DFT results

HfCp(NMe2)3 adsorbed on bare wurtzite ZnO(10-10), coverage 0.54 × 10¹⁴ cm⁻², molecular state / r2SCAN+rVV10 (remark: partly dissociated, with a bond stretched by over 18%) / surface preparation energy (distortion to the adsorption geometry) 1.22 eV / adsorbate deformation energy 3.32 eV / interaction energy of the deformed adsorbate and surface -7.56 eV / ΔE<sub>c</sub>,nl on adsorption (nonlocal dispersion term) -0.98 eV
OH adsorbed on hydroxylated tetragonal SrTiO3(001), SrO-ended, with 3.3 OH that bridge two Sr and 3.3 lattice OH per nm², coverage 0.83 × 10¹⁴ cm⁻², molecular state / r2SCAN+rVV10 (remark: the real surface's reconstruction is left out; the surface is metastable, as it has a lower form) / surface preparation energy (distortion to the adsorption geometry) 0.47 eV / adsorbate deformation energy 0.00 eV / interaction energy of the deformed adsorbate and surface -1.99 eV / ΔE<sub>c</sub>,nl on adsorption (nonlocal dispersion term) -0.10 eV / change in zero-point vibrational energy on adsorption 0.13 eV / maximum adsorbate vibrational wavenumber (harmonic approximation) 3596 cm⁻¹
GaN(0001) with NH<sub>2</sub> on three of every four top Ga atoms and NH<sub>3</sub> on the fourth, with adsorbed N<sub>2</sub>O, coverage 0.95 × 10¹⁴ cm⁻², molecular state / r2SCAN+rVV10 (remark: the slab has an unscreened polarization field) / surface preparation energy (distortion to the adsorption geometry) 0.01 eV / adsorbate deformation energy 0.00 eV / interaction energy of the deformed adsorbate and surface -0.23 eV / ΔE<sub>c</sub>,nl on adsorption (nonlocal dispersion term) -0.12 eV / change in zero-point vibrational energy on adsorption 0.01 eV / maximum adsorbate vibrational wavenumber (harmonic approximation) 2343 cm⁻¹
iPrOH adsorbed on fluorinated anatase TiO2(101), with 5.2 terminal F and 5.2 bridging F per nm², coverage 0.86 × 10¹⁴ cm⁻², molecular state / r2SCAN+rVV10 / surface preparation energy (distortion to the adsorption geometry) 1.01 eV / adsorbate deformation energy 0.09 eV / interaction energy of the deformed adsorbate and surface -1.83 eV / ΔE<sub>c</sub>,nl on adsorption (nonlocal dispersion term) -0.33 eV
TaCl<sub>5</sub> on a free-standing WS<sub>2</sub> monolayer, coverage 0.72 × 10¹⁴ cm⁻², molecular state / r2SCAN+rVV10 / surface preparation energy (distortion to the adsorption geometry) 0.00 eV / adsorbate deformation energy 0.00 eV / interaction energy of the deformed adsorbate and surface -0.45 eV / ΔE<sub>c</sub>,nl on adsorption (nonlocal dispersion term) -0.36 eV / change in zero-point vibrational energy on adsorption 0.01 eV / maximum adsorbate vibrational wavenumber (harmonic approximation) 409 cm⁻¹
adsorbed TaCl<sub>5</sub> on bare Pd(111), coverage 0.95 × 10¹⁴ cm⁻², molecular state / r2SCAN+rVV10 / surface preparation energy (distortion to the adsorption geometry) 0.09 eV / adsorbate deformation energy 2.14 eV / interaction energy of the deformed adsorbate and surface -5.15 eV / ΔE<sub>c</sub>,nl on adsorption (nonlocal dispersion term) -0.92 eV / change in zero-point vibrational energy on adsorption 0.00 eV / maximum adsorbate vibrational wavenumber (harmonic approximation) 351 cm⁻¹
O<sub>3</sub> on GaAs(100)-(2×2) whose outermost layer consists of As-S pairs, coverage 0.78 × 10¹⁴ cm⁻², molecular state / r2SCAN+rVV10 (remark: at best metastable, as a reacted form is lower in r2SCAN+rVV10) / surface preparation energy (distortion to the adsorption geometry) 0.61 eV / adsorbate deformation energy 1.89 eV / interaction energy of the deformed adsorbate and surface -4.10 eV / ΔE<sub>c</sub>,nl on adsorption (nonlocal dispersion term) -0.17 eV / change in zero-point vibrational energy on adsorption 0.04 eV / maximum adsorbate vibrational wavenumber (harmonic approximation) 913 cm⁻¹
trisilylamine adsorbed on bare bixbyite Y2O3(111), coverage 0.52 per nm², intact / r2SCAN+rVV10 (remark: at best metastable, as a reacted form is lower in r2SCAN+rVV10) / surface preparation energy (distortion to the adsorption geometry) 0.79 eV / adsorbate deformation energy 2.55 eV / interaction energy of the deformed adsorbate and surface -5.38 eV / ΔE<sub>c</sub>,nl on adsorption (nonlocal dispersion term) -0.50 eV
Mo(CO)6 on a single free h-BN sheet, 0.74 intact molecules per nm² / r2SCAN+rVV10 / surface preparation energy (distortion to the adsorption geometry) 0.00 eV / adsorbate deformation energy 0.01 eV / interaction energy of the deformed adsorbate and surface -0.39 eV / ΔE<sub>c</sub>,nl on adsorption (nonlocal dispersion term) -0.29 eV
TEGa on the clean Cu(100) surface, coverage 0.99 × 10¹⁴ cm⁻², molecular state / r2SCAN+rVV10 (remark: partly dissociated, with a bond stretched by over 18%) / surface preparation energy (distortion to the adsorption geometry) 0.13 eV / adsorbate deformation energy 2.04 eV / interaction energy of the deformed adsorbate and surface -3.75 eV / ΔE<sub>c</sub>,nl on adsorption (nonlocal dispersion term) -0.76 eV
O<sub>3</sub> on vicinal-silanol-terminated α-quartz SiO<sub>2</sub>(10-10) (7.6 silanols per nm²), coverage 0.76 × 10¹⁴ cm⁻², molecular state / r2SCAN+rVV10 / surface preparation energy (distortion to the adsorption geometry) 0.01 eV / adsorbate deformation energy 0.00 eV / interaction energy of the deformed adsorbate and surface -0.32 eV / ΔE<sub>c</sub>,nl on adsorption (nonlocal dispersion term) -0.15 eV / change in zero-point vibrational energy on adsorption 0.03 eV / maximum adsorbate vibrational wavenumber (harmonic approximation) 1232 cm⁻¹
MoO<sub>2</sub>Cl<sub>2</sub> adsorbed on a clean 4H-SiC (11-20) slab, coverage 0.93 × 10¹⁴ cm⁻², molecular state / r2SCAN+rVV10 (remark: partly dissociated, with a bond stretched by over 18%) / surface preparation energy (distortion to the adsorption geometry) 1.71 eV / adsorbate deformation energy 4.21 eV / interaction energy of the deformed adsorbate and surface -11.05 eV / ΔE<sub>c</sub>,nl on adsorption (nonlocal dispersion term) -0.52 eV / change in zero-point vibrational energy on adsorption 0.05 eV / maximum adsorbate vibrational wavenumber (harmonic approximation) 831 cm⁻¹
chlorotrimethylsilane molecule adsorbed on the clean (110) face of GaSb, coverage 0.63 × 10¹⁴ cm⁻², molecular state / r2SCAN+rVV10 / surface preparation energy (distortion to the adsorption geometry) 0.04 eV / adsorbate deformation energy 0.04 eV / interaction energy of the deformed adsorbate and surface -0.64 eV / ΔE<sub>c</sub>,nl on adsorption (nonlocal dispersion term) -0.31 eV
ClF<sub>3</sub> adsorption on OH- and H-covered Ge(100)-2×1, one OH and one H per dimer, all OH on the same side of the row, coverage 0.78 × 10¹⁴ cm⁻², molecular state / r2SCAN+rVV10 (remark: at best metastable, as a reacted form is lower in r2SCAN+rVV10) / surface preparation energy (distortion to the adsorption geometry) 0.16 eV / adsorbate deformation energy 0.27 eV / interaction energy of the deformed adsorbate and surface -1.35 eV / ΔE<sub>c</sub>,nl on adsorption (nonlocal dispersion term) -0.18 eV / change in zero-point vibrational energy on adsorption 0.01 eV / maximum adsorbate vibrational wavenumber (harmonic approximation) 631 cm⁻¹
SiMe2(NMe2)2 adsorbed on bare monoclinic HfO2(001), coverage 0.95 × 10¹⁴ cm⁻², molecular state / r2SCAN+rVV10 (remark: the surface is metastable, as it has a lower form; a bond of the surface opens) / surface preparation energy (distortion to the adsorption geometry) 0.52 eV / adsorbate deformation energy 0.49 eV / interaction energy of the deformed adsorbate and surface -3.08 eV / ΔE<sub>c</sub>,nl on adsorption (nonlocal dispersion term) -0.71 eV
In(acac)3 adsorbed on hydroxylated bixbyite In2O3(111), with 3.4 bridging OH per nm², coverage 0.56 × 10¹⁴ cm⁻², molecular state / r2SCAN+rVV10 (remark: partly dissociated, with a bond stretched by over 18%; a bond of the surface opens) / surface preparation energy (distortion to the adsorption geometry) 1.97 eV / adsorbate deformation energy 4.47 eV / interaction energy of the deformed adsorbate and surface -8.89 eV / ΔE<sub>c</sub>,nl on adsorption (nonlocal dispersion term) -1.24 eV
SiH3(NMe2) adsorbed on bare diamond(100), with symmetric dimers (2×1), coverage 0.99 × 10¹⁴ cm⁻², molecular state / r2SCAN+rVV10 (remark: a lower magnetic state wasn't used; at best metastable, as a reacted form is lower in r2SCAN+rVV10) / surface preparation energy (distortion to the adsorption geometry) 0.01 eV / adsorbate deformation energy 0.04 eV / interaction energy of the deformed adsorbate and surface -0.61 eV / ΔE<sub>c</sub>,nl on adsorption (nonlocal dispersion term) -0.40 eV
adsorbed H<sub>2</sub>O<sub>2</sub> on clean Cu<sub>2</sub>O(111), coverage 0.81 × 10¹⁴ cm⁻², molecular state / r2SCAN+rVV10 (remark: at best metastable, as a reacted form is lower in r2SCAN+rVV10) / surface preparation energy (distortion to the adsorption geometry) 0.34 eV / adsorbate deformation energy 0.04 eV / interaction energy of the deformed adsorbate and surface -1.59 eV / ΔE<sub>c</sub>,nl on adsorption (nonlocal dispersion term) -0.17 eV / change in zero-point vibrational energy on adsorption 0.06 eV / maximum adsorbate vibrational wavenumber (harmonic approximation) 3613 cm⁻¹
N<sub>2</sub> adsorption on Si(100)-2×1 with a single F on each atom of every dimer, coverage 0.85 × 10¹⁴ cm⁻², molecular state / r2SCAN+rVV10 / surface preparation energy (distortion to the adsorption geometry) 0.01 eV / adsorbate deformation energy 0.00 eV / interaction energy of the deformed adsorbate and surface -0.19 eV / ΔE<sub>c</sub>,nl on adsorption (nonlocal dispersion term) -0.11 eV / change in zero-point vibrational energy on adsorption 0.03 eV / maximum adsorbate vibrational wavenumber (harmonic approximation) 2431 cm⁻¹
acetylacetone (enol) adsorbed on fluorinated MgO(111), with 13.1 bridging F per nm², coverage 1.09 × 10¹⁴ cm⁻², molecular state / r2SCAN+rVV10 / surface preparation energy (distortion to the adsorption geometry) 0.01 eV / adsorbate deformation energy 0.01 eV / interaction energy of the deformed adsorbate and surface -0.49 eV / ΔE<sub>c</sub>,nl on adsorption (nonlocal dispersion term) -0.34 eV
SiHCl3 adsorbed on bare TiN(111), ending in Ti, coverage 1.08 per nm², intact / r2SCAN+rVV10 (remark: the slab's magnetism is unchecked; the slab's magnetism is probably much exaggerated; at best metastable, as a reacted form is lower in r2SCAN+rVV10) / surface preparation energy (distortion to the adsorption geometry) 0.04 eV / adsorbate deformation energy 0.02 eV / interaction energy of the deformed adsorbate and surface -0.77 eV / ΔE<sub>c</sub>,nl on adsorption (nonlocal dispersion term) -0.46 eV / change in zero-point vibrational energy on adsorption -0.01 eV / maximum adsorbate vibrational wavenumber (harmonic approximation) 2238 cm⁻¹
Cp2Ru on the clean TaC(100) surface, coverage 0.78 × 10¹⁴ cm⁻², molecular state / r2SCAN+rVV10 (remark: partly dissociated, with a bond stretched by over 18%) / surface preparation energy (distortion to the adsorption geometry) 0.61 eV / adsorbate deformation energy 4.88 eV / interaction energy of the deformed adsorbate and surface -6.51 eV / ΔE<sub>c</sub>,nl on adsorption (nonlocal dispersion term) -0.87 eV
(benzene)(1,3-cyclohexadiene)ruthenium adsorbed on bare θ-TaN(0001), ending in Ta, coverage 1.12 per nm², intact / r2SCAN+rVV10 (remark: the program warned about an electronic state; partly dissociated, with a bond stretched by over 18%; the surface is metastable, as it has a lower form) / surface preparation energy (distortion to the adsorption geometry) 0.42 eV / adsorbate deformation energy 11.18 eV / interaction energy of the deformed adsorbate and surface -17.96 eV
OH adsorbed on hydroxylated monoclinic ZrO2(-111), with 2.3 terminal OH, 2.3 bridging OH and 2.3 H2O per nm², coverage 0.75 × 10¹⁴ cm⁻², molecular state / r2SCAN+rVV10 / surface preparation energy (distortion to the adsorption geometry) 1.98 eV / adsorbate deformation energy 0.00 eV / interaction energy of the deformed adsorbate and surface -3.35 eV / ΔE<sub>c</sub>,nl on adsorption (nonlocal dispersion term) -0.13 eV / change in zero-point vibrational energy on adsorption 0.14 eV / maximum adsorbate vibrational wavenumber (harmonic approximation) 3812 cm⁻¹
ZrCl<sub>4</sub> on the clean WC(0001) surface, W-terminated, coverage 1.14 × 10¹⁴ cm⁻², molecular state / r2SCAN+rVV10 (remark: partly dissociated, with a bond stretched by over 18%; at best metastable, as a reacted form is lower in r2SCAN+rVV10) / surface preparation energy (distortion to the adsorption geometry) 0.21 eV / adsorbate deformation energy 2.44 eV / interaction energy of the deformed adsorbate and surface -5.39 eV / ΔE<sub>c</sub>,nl on adsorption (nonlocal dispersion term) -0.78 eV / change in zero-point vibrational energy on adsorption 0.02 eV / maximum adsorbate vibrational wavenumber (harmonic approximation) 376 cm⁻¹